First-principles data

1. bare Ge(100), with buckled dimers (p(2×2)), band of the antisymmetric Si-C stretch of CH3 bonded to Si (mixed with the rock of CH3 bonded to Si; one mode per cell) at the reacting site after the step SiMe3(NMe2) → SiMe3* + NMe2*, 1.3 nm² cell: rev-vdW-DF2 (remark: the product may have lower forms) mean bond distance of the stretching bonds 1.884 Å
2. β-Si$_{3}$N$_{4}$(0001) with 6.0 NH$_{2}$/nm² and 6.0 NH/nm², band of the N-H stretch of hydrogen-bonded NH2 bonded to Hf and Si (the lower in wavenumber of 2 such; one mode per cell) at the reacting site before the step N-H* + N-Hf(NH2)3* → (N)2Hf(NH2)2* + NH3 (earlier: HfCl4 binds at N-H and loses Cl as HCl, then NH3 replaces the grafted group's Cl with NH2, releasing HCl (three times)), cell area 1.5 nm²: rev-vdW-DF2 mean bond distance of the stretching bonds 1.041 Å
3. amorphous SiO$_{2}$ surface model (OH coverage = 4.1 nm⁻²), band of the symmetric C-H stretch of CH2 bonded to C and O (mixed with the symmetric C-H stretch of CH3 bonded to C; one mode per cell) at the reacting site after the step O-H* + SiMe3(OEt) → O-SiMe2(OEt)* + CH4, cell area 1.5 nm²: r2SCAN+rVV10 (remark: one small patch, and a learned potential made the glass; the product may have lower forms) mean bond distance of the stretching bonds 1.095 Å, Cartesian interatomic force constant along the bond 29.1 eV/Å², share of the assigned vibration in the band 68 %
4. Si(110) surface with all other sites capped by H, band of the Ge-H stretch of GeH bonded to Ge and two Si (one mode per cell) at the reacting site after the step BH3(g) → BH2* + H* (at two bonded surface atoms (bare Ge and bare Ge)), cell area 1.3 nm²: r2SCAN+rVV10 (remark: the product may have lower forms) mean bond distance of the stretching bonds 1.541 Å, Cartesian interatomic force constant along the bond 14.8 eV/Å²
5. bare monoclinic HfO2(-111), band of the antisymmetric Hf-O stretch of O bonded to three Hf (mixed with the skeletal bend at Hf bonded to seven O; one mode per cell) at the reacting site before the step HfCl3* → HfCl2* + Cl* (earlier: HfCl4 dissociates at its bond to Cl), 1.3 nm² cell: r2SCAN+rVV10 mean bond distance of the stretching bonds 1.950 Å, Cartesian interatomic force constant along the bond 16.4 eV/Å², share of the assigned vibration in the band 48 %
6. amorphous InGaZnO$_{4}$ surface model (OH coverage = 6.9 nm⁻²), band of the Si-Cl stretch of Cl bonded to Si (mixed with the Si-Si stretch of Si bonded to three Cl and Si; the higher in wavenumber of 2 such; one mode per cell) at the reacting site after the step O-Si(SiCl3)Cl2* + H2O → O-Si(SiCl3)Cl(OH)* + HCl (earlier: Si2Cl6 binds at O-H and loses Cl as HCl; SiCl3 = trichlorosilyl), cell area 1.2 nm²: r2SCAN+rVV10 (remark: one small patch, and a learned potential made the glass; the product may have lower forms) mean bond distance of the stretching bonds 2.043 Å, Cartesian interatomic force constant along the bond 15.6 eV/Å², share of the assigned vibration in the band 43 %
7. Ru(0001), with a quarter layer of O in hcp hollows (2×2), band of the C-H stretch of CH3 bonded to Al and Ru (the lower in wavenumber of 2 such; one mode per cell) at the reacting site after the step AlMe3 → AlMe2* + Me*, 1.0 nm² cell: rev-vdW-DF2 (remark: the product may have lower forms) mean bond distance of the stretching bonds 1.116 Å
8. Ir(111) + 1/4 ML O (fcc hollows, 2×2), band of the C-H stretch of CH2 bonded to two C (the highest in wavenumber of 3 such; 2 modes per cell) at the reacting site after the step Ru(EtCp)2 → C14H17Ru* + H* (Ru(EtCp)2 dissociates at a C-H bond of an ethyl's CH3), cell area 1.0 nm²: PBEsol (remark: the product may have lower forms) mean bond distance of the stretching bonds 1.109 Å